Calculated properties

formula; symmetry; case; method; remark; result; experiment
orthorhombic MnAlSi (manganese aluminum silicide); Pnma, no. 62; -; MACE-MPA-0 (machine-learned potential); -; min. optical phonon freq. at Γ (imag. as negative) 163.4 1/cm; -
AlW5; C2/m; -; HSE12s; -; min. optical phonon freq. at Γ (imag. as negative) 128.0 1/cm; -
tetragonal Sn3Pb3S2Te4; P4mm, no. 99; -; PET-OMat-S (machine-learned potential); -; min. optical phonon freq. at Γ (imag. as negative) -114.7 1/cm; -
trigonal Ir-Co-Ni compound Ir2Co7Ni; P3m1, no. 156; -; PET-OMat-S (machine-learned potential); -; min. optical phonon freq. at Γ (imag. as negative) 41.14 1/cm; -
orthorhombic VCr2InB4 (vanadium chromium indium boride); Pmmm, no. 47; -; SevenNet-l3i5 (machine-learned potential); -; min. optical phonon freq. at Γ (imag. as negative) 71.72 1/cm; -
monoclinic Mo-Ru-Ag compound Mo4Ru5Ag; C2/m, no. 12; -; PBEsol; -; min. optical phonon freq. at Γ (imag. as negative) 77.21 1/cm; -
NaNCO; R3m; -; PBEsol; -; "min. optical phonon freq. at Γ (imag. as negative) 116.8 1/cm; average high-frequency dielectric constant 2.202; direction-averaged n(0) 1.484; birefringence Δn (ne − no) 0.262"; refractive index = 1.627 (F5_1 type, at 589 nm, along c)
trigonal RhBaO6Br; P312, no. 149; -; HSE06; -; min. optical phonon freq. at Γ (imag. as negative) 93.85 1/cm; -
monoclinic C4I2F6Te; C2/c, no. 15; -; r2SCAN+D4; -; "min. optical phonon freq. at Γ (imag. as negative) 22.48 1/cm; average high-frequency dielectric constant 3.297; direction-averaged n(0) 1.816"; -
cubic Nb-Al-Mo compound Nb2AlMo; Fm-3m, no. 225; -; r2SCAN; -; min. optical phonon freq. at Γ (imag. as negative) 121.6 1/cm; -
rhombohedral B2Al5As4Bi3; R3m, no. 160; -; PET-OMat-S (machine-learned potential); -; min. optical phonon freq. at Γ (imag. as negative) 26.18 1/cm; -
rhombohedral Ir-Co-Ni-Ga compound IrCo4NiGa2; R-3m, no. 166; -; SevenNet-l3i5 (machine-learned potential); -; min. optical phonon freq. at Γ (imag. as negative) 77.76 1/cm; -
SnSiO4; Cmmm; -; PBEsol; -; "min. optical phonon freq. at Γ (imag. as negative) 135.0 1/cm; average high-frequency dielectric constant 4.078; direction-averaged n(0) 2.019"; -
monoclinic Co-Fe-Pd-Ni compound CoFePdNi; P2/m, no. 10; -; SevenNet-0 (machine-learned potential); -; min. optical phonon freq. at Γ (imag. as negative) 70.86 1/cm; -
hexagonal Cu-Co compound CuCo3; P-6m2, no. 187; -; MACE-MPA-0 (machine-learned potential); -; min. optical phonon freq. at Γ (imag. as negative) 86.39 1/cm; -
SrGe2Te3; Immm; -; PET-OMat-S (machine-learned potential); -; min. optical phonon freq. at Γ (imag. as negative) -97.31 1/cm; -
AgCdCO3H; P-6m2; -; SevenNet-0+D3(BJ) (machine-learned potential); -; min. optical phonon freq. at Γ (imag. as negative) -132.6 1/cm; -
tetragonal Re-Fe-Pt-Pd compound Re4Fe2PtPd3; P4mm, no. 99; -; PET-OMat-S (machine-learned potential); -; min. optical phonon freq. at Γ (imag. as negative) 63.96 1/cm; -
orthorhombic Nb-Ni-Mo compound NbNiMo4; Cmmm, no. 65; -; PBEsol; -; min. optical phonon freq. at Γ (imag. as negative) 114.8 1/cm; -
tetragonal Bi2CuFeAg2O8; P-4, no. 81; -; PBEsol; -; min. optical phonon freq. at Γ (imag. as negative) 35.68 1/cm; -
cubic Mg-Mn-Cu-Pt compound MgMnCuPt; F-43m, no. 216; -; MACE-MPA-0 (machine-learned potential); not the ground state; min. optical phonon freq. at Γ (imag. as negative) 100.7 1/cm; -
IrNiAg3Ru2; Cm; -; SevenNet-l3i5 (machine-learned potential); -; min. optical phonon freq. at Γ (imag. as negative) 46.60 1/cm; -
cinnabar-type mercury selenide; P3221, no. 154; under 0.5 GPa pressure; rev-vdW-DF2; -; min. optical phonon freq. at Γ (imag. as negative) 29.80 1/cm; -
orthorhombic Ag-Al compound Ag7Al; Fmmm, no. 69; -; PBEsol; -; min. optical phonon freq. at Γ (imag. as negative) 60.08 1/cm; -
orthorhombic Hf2ZrNi4Si4 (hafnium zirconium nickel silicide); Immm, no. 71; -; MACE-MPA-0 (machine-learned potential); -; min. optical phonon freq. at Γ (imag. as negative) 78.61 1/cm; -
tetragonal Y-Mn-Ti-Sn compound YMnTiSn2; I-4m2, no. 119; -; MACE-MPA-0 (machine-learned potential); -; min. optical phonon freq. at Γ (imag. as negative) 66.17 1/cm; -
cubic Ag3BiO4 (silver bismuth oxide); P-43m, no. 215; -; AM05; -; min. optical phonon freq. at Γ (imag. as negative) 18.49 1/cm; -
tetragonal YPt3Ge (yttrium platinum germanide); P4mm, no. 99; -; rev-vdW-DF2; -; min. optical phonon freq. at Γ (imag. as negative) 83.37 1/cm; -
LiTlGeF6; F-43m; -; PBEsol; -; "min. optical phonon freq. at Γ (imag. as negative) 86.18 1/cm; average high-frequency dielectric constant 2.518; direction-averaged n(0) 1.587; birefringence Δn (ne − no) 0.000"; -
Ru3Ni2Cu; P3m1; -; MACE-MPA-0 (machine-learned potential); -; min. optical phonon freq. at Γ (imag. as negative) 65.64 1/cm; -
tetragonal In3PAs2; P4/mmm, no. 123; -; MACE-MPA-0 (machine-learned potential); -; min. optical phonon freq. at Γ (imag. as negative) -70.94 1/cm; -
hexagonal Ni-Au-Cu-In compound NiAuCu3In; P-6m2, no. 187; -; PET-OMat-S (machine-learned potential); -; min. optical phonon freq. at Γ (imag. as negative) -56.08 1/cm; -